Simulation summary

Q: What does r2SCAN give for an O atom (bonded to 3 In and 1 Zn; 3.28 Å from the defect) at interstitial H (charge +1; as a hydroxyl; nearest metals In at 2.5 Å, In at 2.6 Å, In at 2.7 Å, Zn at 2.9 Å and Ga at 3.2 Å) in reduced-density amorphous InGaZnO4 (ρ = 4.75 g cm⁻³) (remark: such values missed their lab check; a learned potential made the glass)?
A: The ¹⁷O quadrupole coupling constant (C_Q) is 3.17 MHz and the quadrupole asymmetry parameter η is 0.36.